Computed values

Crystal	Space group	Theory	Remark	Result
AlLaMgY	P42/mmc	HSE06	doubtful: it includes the strain energy of another functional's geometry	energy relative to the F-43m order 21.54 meV/atom
SeSnTe3Zn3	R3m	PBEsol	-	volume 23.3 Å³ per atom